rev-vdW-DF2 gives HgMoF6 (Fm-3m) a shortest distance from Mo to another atom of 1.850 Å.